PBEsol predicts that BaGeAs2 (I-42d, tetragonal) has a lowest optical phonon at the zone centre (negative if imaginary) of 55.67 cm⁻¹. PBEsol gives neutral antisite nickel on the ruthenium sublattice in RuNi3Si4 (R3, rhombohedral) (32-atom cell, from the pure elements) a formation energy of 0.85 eV. PBEsol gives a (100)-oriented slab of Zr2Ge (about 10 Å thick, with Ti for the outermost Zr) a density of states within about 0.2 eV of the Fermi level of 1.131 states/eV per atom, a spin polarisation near the Fermi level of 3.96 % and a largest spin moment on one atom of 0.374 μB. GAM gives CsAgPbF6 (P312) a shear modulus (Hill average) of 6.14 GPa, a Young's modulus (Hill average) of 16.67 GPa, an elastic constant C11 of 34.82 GPa and an elastic constant C12 of 24.94 GPa. AM05 predicts that the (110) surface of ordered Mg0.5Zn0.5Sc (P4mm, tetragonal) (6.6 Å film) has a density of states within about 0.2 eV of the Fermi level of 1.117 states/eV per atom. HSE06+D3(BJ) gives a neutral S-on-Se antisite (site 2 of 9) in Ta4MoSSe9 (R3m) (45-atom cell) a density of states within about 0.4 eV of the Fermi level of 0.445 states/eV per atom. MACE-MPA-0 (machine-learned potential) predicts that Ba5O4 (I4/m, tetragonal) has a volume of 25.9 Å³/atom. optPBE-vdW predicts that zirconium replacing neptunium in NpAl3 (Pm-3m, cubic) (1 in 8) (remark: doubtful: the moment doesn't fit the electron count, so bands are partly filled on this k-mesh) has a net spin moment of the cell of 4.771 μB and a largest spin moment on one atom of 3.809 μB.